First-principles data

Q: What does DFT-PBE give for Hg3Zn3TeS2Se3 [P31m]?
A: The B<sub>0</sub> is 48 GPa.

Task: estimate the SevenNet-l3i5 (machine-learned potential) result for RuCoPtNi [#47].
Answer: B<sub>0</sub> 214 GPa

Task: estimate the DFT-PBE result for InGaSbAs [#156].
Answer: B<sub>0</sub> 46 GPa

Q: What does DFT-PBEsol give for BaSrZr<sub>2</sub>O<sub>6</sub> [#25]?
A: The B<sub>0</sub> is 155 GPa.